Calculated properties

Compound, Symmetry, System, lab value, Functional, Remark, Result
ruthenium, -, "(10-10) slab, about 12 Å thick, with Cu for the outermost Ru", -, LDA, -, E_vac − EF 5.33 eV
Ga2AlN3, "P3m1, No. 156", "neutral gallium monovacancy (site 2 of 4), 48-atom cell", -, PBEsol, -, total magnetic moment per cell 2.996 μ_B; maximum site-projected spin moment 0.464 μ_B
ScAu3 (0001) surface, "P63/mmc, No. 194", 9.6 Å film, -, PBE, -, surface formation energy 1.03 J/m2
MoSSe, "P-6m2, No. 187", "neutral sulfur monovacancy, 24-atom cell, from the pure elements", -, PBE+D2, doubtful: it includes the strain energy of another functional's geometry, defect formation energy 3.31 eV
rutile-type ruthenium dioxide (001) surface, -, 7.7 Å film, -, r2SCAN+rVV10, doubtful: it includes the strain energy of another functional's geometry, surface formation energy 2.30 J/m2
TiAu2 (110) surface, "I4/mmm, No. 139", 4.8 Å film, -, PBEsol, -, avg. NN distance rNN 2.703 Å; film thickness t from the outermost nuclear positions 2.531 Å; shortest nearest-neighbor distance 2.703 Å
berndtite (tin disulfide), "P-3m1, No. 164", "freestanding sheet, 3 layers", "SnS2 (P-3m1): ionisation energy 6.44 eV (single crystal, 300 K, slight surface contamination, possible band bending, XPS)", LDA, -, ionization potential 6.74 eV
MgNiO2, R-3m, "(10-10) surface, 3.5 Å film", -, PBE, -, net spin moment 0.50 μB/atom
Mg8SiGe3, "Pm-3m, No. 221", -, -, PBE0, -, computed bandgap 1.16 eV
MgMnTe2, "P-4m2, No. 115", "indium atom occupying a magnesium lattice site, 1 in 8", -, PBE, doubtful, total magnetic moment per cell 0.492 μ_B; maximum site-projected spin moment 4.155 μ_B
Ti3NbCo8, P-4m2, "neutral Ti vacancy (next to 12 Co and 4 Ti), 24-atom cell, from the pure elements", -, rev-vdW-DF2, doubtful: it includes the strain energy of another functional's geometry, defect formation energy 2.91 eV
PbSn4Te5, "I4/mmm, No. 139", -, -, PBE, -, unit-cell parameter a 4.549 Å; c lattice constant 32.18 Å; calculated density 6.584 g/cm3; avg. NN distance rNN 3.190 Å; shortest nearest-neighbor distance 3.176 Å